First-principles data

AlB5N6 in P3m1, -3.6% (10-10) biaxial strain by PBE0@PBE => theoretical energy band gap 5.4 eV
nickel(II) selenite (NiSeO3) in Pnma by hybrid DFT (HSE06) (remark: not the ground state) => theoretical energy band gap 4.2 eV
In3Ga4AlAs8 in Pm by evGW0@r2SCAN => theoretical energy band gap 0.8 eV
SnMoS4, sheet, +1.6% biaxial strain in its plane by DFT (LDA) => theoretical energy band gap 0.2 eV
neptunium(III) fluoride (NpF3) in P63/m by HISS => theoretical energy band gap 4.7 eV
Mo3NbC2N2 in R-3m by DFT (r2SCAN) => theoretical energy band gap 0.0 eV
CH3SiNO in Pnma, under biaxial strain of +2% in the (001) plane, other dimensions fixed by HSE06+D3 => theoretical energy band gap 7.2 eV
Sc2Ru3Co in R-3m by hybrid DFT (HSE06) => theoretical energy band gap 0.0 eV